Computed values

We ran r2SCAN on La3BiO6 (space group Pm, No. 6) and found that its net magnetic moment μ is 0.00 μ_B/atom. We ran HSE06 on rubidium perrhenate (RbReO4) (space group I41/amd, No. 141) and found that its calculated bandgap energy is 5.89 eV. We ran PBEsol+DMFT at 600 K with a fixed double counting on TiMnAs (space group P4/nmm, No. 129) (double counting: fixed, kelvin: 600) and found that its share of the density of states projected onto magnetic ions at the poorer gap edge in dynamical mean-field theory (0 if there is no gap or a wide band sets it) is 0.0 %. We ran r²SCAN+rVV10 on BaRuSi (space group P4/nmm) and found that its mean atomic volume is 28.7 Å3/atom.